Calculated properties

HSE06 on r²SCAN geometries predicts that an O atom (of a hydroxyl; neighbours In at 2.15 Å (which has 5 O), In at 2.19 Å (6 O); H at 0.972 Å; 0.97 Å from the defect) at interstitial H (charge +1; as a hydroxyl; nearest metals Zn at 2.6 Å, In at 2.6 Å, In at 2.7 Å, Ga at 3.4 Å and Ga at 3.4 Å) in a-InGaZnO4 (cooling rate 270 K/ps) (remark: such values missed their lab check; a learned potential made the glass) has a ¹⁷O quadrupole coupling constant (C_Q) of -6.23 MHz and an asymmetry ηQ of the quadrupole coupling tensor of 0.44.

DFT-PBEsol gives wurtzite Al0.83Sc0.17N containing 4.17 at.% gadolinium relative to total cations (zero pressure, one Al38Sc8Gd2N48 SQS, single-domain state) (remark: the same calculation in r2SCAN+rVV10 missed its lab check) a piezoelectric coefficient d33 of 13.0 pm/V, a piezoelectric coefficient d31 of -5.1 pm/V, a piezoelectric coefficient d15 of -3.6 pm/V and a d33,f (clamped film, along c) of 7.98 pm/V.

DFT (r2SCAN) gives an In atom (bonded to 5 O; 3.83 Å from the defect) at an O vacancy (charge 0; the missing O was bonded to 1 In, 1 Ga and 1 Zn; nearest metals Ga at 1.4 Å, In at 1.8 Å, Zn at 2.5 Å, In at 3.5 Å and In at 3.5 Å) in amorphous In-Ga-Zn oxide (In:Ga:Zn = 1:1:4) (remark: such values missed their lab check, which had only other elements; a learned potential made the glass) a ¹¹⁵In C_Q of -132 MHz and an asymmetry ηQ of the quadrupole coupling tensor of 0.44.

ωB97X-D3(BJ) predicts that gaseous Al(vinyl)3⁺ (doublet, cation of: trivinylaluminium) has a shortest distance from the central aluminum atom to a ligand carbon atom of 1.891 Å, a longest center-to-ligand Al–C distance of 1.971 Å, a θ_min(C–Al–C) of 84 deg and a largest ∠C–Al–C of 142 deg.

RPBE//rev-vdW-DF2 predicts that the elementary step CH3OH* → CH3* + OH* over the Si termination of C49-TiSi2(021) indexed with a < c < b (remark: a structure isn't fully relaxed; a lower path, on which other bonds change too, may exist) has an activation energy from the adsorbed reactant of 0.81 eV and a transition-state level on the energy profile, with the gas-phase reactant as zero of 0.76 eV.

RPBE predicts that NiAs-type SnIr (remark: not checked against measurements) has an electron-phonon coupling constant λ of 0.338, an a-axis transport EPC constant of 0.325, a transport electron-phonon coupling constant λtr along c of 0.403 and a logarithmic average phonon frequency ω_log of 9.50 meV.

scalar-relativistic ωB97M-V predicts that an isolated pair of neutral Ar atoms (lowest electronic state found, relative to the separate atoms) (remark: the same calculation in r2SCAN missed its lab check on noble gases' repulsion below 80 eV) has a potential energy of interaction with the atoms 1.6 Å apart of 15.79 eV, a potential energy of interaction with the atoms 1.8 Å apart of 8.594 eV, a potential energy of interaction with the atoms 2 Å apart of 4.506 eV, a potential energy of interaction with the atoms 2.2 Å apart of 2.282 eV, a potential energy of interaction with the atoms 2.4 Å apart of 1.115 eV and a potential energy of interaction with the atoms 2.6 Å apart of 0.522 eV.

r²SCAN on r²SCAN+rVV10 geometries predicts that a surface Cu atom (bonded to 9 Cu, and to I of the adsorbate; 0.2 Å below the adsorbate-free surface's top heavy atom) beside intact adsorbed IF5 on clean (111) surface of copper (coverage 1.14 × 10¹⁴ cm⁻²) (remark: partly dissociated, with a bond stretched by over 18%) has an atoms-in-molecules (AIM) charge on Cu in the ground state of 0.00 e and a Bader charge of Cu with the core hole (hole charge included) of 0.49 e.

rev-vdW-DF2 predicts that the reaction CH2CCHCCH* → CH2CCH* + CHC* on Al-terminated RuAl(100) (remark: this method missed its lab check) has an activation energy from the adsorbed reactant of 1.33 eV and a transition-state level on the energy profile, with the gas-phase reactant as zero of -1.74 eV.

RPBE gives B dopant at the coincident-lattice interphase boundary between Ir(111) and body-centred cubic Ta(110) (Γ = 1/0.77 atoms/nm², 6:5 interface supercell, twisted by 19.5°, Ta lattice strained 0.8% and -1.3%) (remark: the same calculation in r2SCAN missed its lab check; an idealized interface, with no sites tried inside the Ta; the conductor would break within itself first) a change in ideal work of separation per segregant atom, Rice-Wang thermodynamic model, segregant on the Ir fracture surface (negative if embrittling) of -0.55 eV.

DFT-PBEsol predicts that cerium-doped tetragonal-phase ZrO2 (P42/nmc), doping level 6.25% of cation sites (lattice-matched to the polar phase's (111) plane under 0% biaxial strain, own minimum-energy orientation, cation disorder from a single Zr30Ce2O64 SQS) (remark: the same calculation in r2SCAN+rVV10 missed its lab check) has a mean strain-clamped static permittivity, electronic plus ionic of 50.5, an out-of-plane static permittivity at fixed strain, fourfold axis about 55° from the film normal of 50.1, a smallest principal static relative permittivity, strain-clamped of 20.9, a middle principal static relative permittivity at fixed strain of 63.8 and a largest principal static dielectric constant at fixed strain of 66.8.

HISS gives the (C_Si + H_i) complex in β-Si3N4 (spin-polarized, total moment 0 μB at charge state -1 and 1 μB at charge state -2) (remark: it has rearranged away from the named sites; one charge is never the lowest (negative U); this method missed its lab check) a (1-/2-) charge transition level above the VBM of 5.33 eV and a (1-/2-) charge transition level below the CBM of 1.30 eV.

r²SCAN+rVV10//rev-vdW-DF2 gives the reaction Si2H6* + F* → SiH3SiH2* + HF* on Si-terminated MnP-type RhSi(011) (axes b < a < c) (remark: the same calculation in rev-vdW-DF2 missed its lab check; the barrier may be far too high, as the path may not begin at the reactant's lowest pose; probably too high; only an estimate, as no saddle converged) a reaction barrier referenced to the separately adsorbed reactants of 1.18 eV.

r²SCAN+rVV10 predicts that the reaction Si-CH3 + NH3 → Si-NH2 + CH4 of one molecule with one Si-CH3 bond in organosilicate glass (SiCOH) with one methyl group to three Si (modelled as Si30C10O55H30) (at one 1.83 Å bond picked as typical, with the attacked Si bonded to 3 O and 1 C, and the leaving C to 3 H and 1 Si at angles of 110°, 111° and 111° to the bond) (remark: barely checked against measurements; the glass is a bond-switching model; probably about 0.2 eV too low, to judge by coupled cluster on molecules) has a barrier height ΔE‡ relative to the infinitely separated molecule and glass of 2.09 eV and an activation energy relative to the molecule's lowest-energy state next to the bond of 2.47 eV.

DFT (r2SCAN) predicts that a Zn atom (with a share of the trapped electrons; neighbours O at 1.95, 1.97 and 2.16 Å; nearest metal Zn at 2.55 Å; 1.59 Å from the defect) at an O vacancy (charge 0; the missing O was bonded to 4 Zn; nearest metals Zn at 1.6 Å, Zn at 1.7 Å, Zn at 1.7 Å, Zn at 1.9 Å and Zn at 3.7 Å) in amorphous GaZnO_x (Ga/Zn = 1/5) (remark: a learned potential made the glass) has a defect-induced increase in the s-electron population of the atom's sphere of 0.05.

r²SCAN-D4//ωB97X-D3(BJ) gives the gas-phase dissociative electron attachment e⁻ + SiMe2(tBu) → SiMe2⁻ + tBu (remark: not checked against measurements) a thermodynamic threshold energy at 0 K of 1.64 eV.

ωB97X-D3(BJ) predicts that gaseous AuF⁺ (doublet, cation of: gold monofluoride) has a ZPE correction of 0.035 eV and a harmonic vibrational frequency of 568 cm-1.

r²SCAN molecular dynamics gives one impact of a neutral 25 eV Ar atom on Si(100)-(2×1) surface with all dimers doubly occupied by Cl (one per dimer atom) (incident along the normal, aimed at a point 0.1 Å from the middle of the widest gap between the top atoms, on a line that passes 1.90 Å from Si 1.2 Å below the top and 0.15 Å from Si 2.5 Å below the top, slab at 0 K, depths below the host's highest atom, negative above it) (remark: one trajectory, not a mean) a rise in potential energy 556 fs into the simulation of 11.21 eV.

optB88-vdW//rev-vdW-DF2 predicts that the decomposition of adsorbed SiHBr2 to adsorbed SiBr2 and adsorbed H on silicon-terminated TiSi(210) (indexed with b < c < a) (remark: not checked against measurements) has a ΔrE for separately adsorbed species of 0.12 eV.

hybrid DFT (HSE06) gives Mg_Mo in 3R-MoS2 [R3m] (μi = μi(pure element) for every species) (remark: a hybrid suits this metal reservoir poorly; not checked against measurements) a formation energy E_f of the defect with charge 0 for a Fermi level at the top of the valence band of 3.93 eV and a formation energy E_f of the defect with charge -3 for a Fermi level at the top of the valence band of 6.11 eV.

hybrid DFT (HSE06) predicts that Ni_Si in β-SiC (spin-polarized, total moment 0 μB at charge state +2 and 1 μB at charge state +1) (remark: such barriers missed their lab check, and real ones can be far lower) has a classical hole-capture energy barrier from the crossing of the configuration-coordinate curves, initial charge +1 of 0.03 eV and a non-radiative hole-capture barrier by Marcus theory, starting from charge state +1 of 0.03 eV.

HISS predicts that interstitial H in amorphous In-Ga-Zn oxide (In:Ga:Zn = 2:1:1) (mean over samples, Fermi level at the conduction band minimum, against ½H2) (remark: a learned potential made the glass; the activation energy is too high, to judge by measurements) has an E_form,min + E_mig (long-range), charge +1 of 0.52 eV.

scalar-relativistic r²SCAN predicts that an isolated Be⁰–Ta⁰ atom pair (in the lowest electronic state located) has a gap from the lowest to the next electron configuration found with the atoms 1.2 Å apart of 0.54 eV, a gap from the lowest to the next electron configuration found with the atoms 1.3 Å apart of 0.19 eV, a gap from the lowest to the next electron configuration found with the atoms 1.4 Å apart of 0.10 eV, a gap from the lowest to the next electron configuration found with the atoms 1.5 Å apart of 0.24 eV, a gap from the lowest to the next electron configuration found with the atoms 1.6 Å apart of 0.11 eV and a gap from the lowest to the next electron configuration found with the atoms 1.8 Å apart of 0.05 eV.

rev-vdW-DF2 gives the reaction Ru(PhEt)(chd)* → Ru(cyclo[C(CHCH3)CHCHCHCHCH])(chd)* + H* on Ru(0001) precovered with 5.0 O per nm² (1.59 nm² cell, PhEt: ethylbenzene, chd: 1,3-cyclohexadiene) (remark: this method missed its lab check on clean surfaces' barriers) an activation energy from the adsorbed reactant of 0.39 eV and an ETS(covered) − ETS(clean), both relative to the gas phase of 0.23 eV.